DFT results

Task: estimate the DFT-r2SCAN result for Al4ZrSiO10 [#38] (remark: doubtful: the cell and its end members may not have kept one structure).
Answer: alloy formation enthalpy from the Cmcm parent compounds Al2SiO5 and Al2ZrO5 23.28 meV/atom